DFT results

Calculations on C$_4$Cl$_3$CoO$_4$Pb [R3] with r2SCAN+D3(BJ) yield a m$_e$* of 2.34 m₀.
With vdW-DF-C09, we obtain for K$_3$InH$_2$F$_4$ [C2/m] a m$_e$* of 1.40 m₀.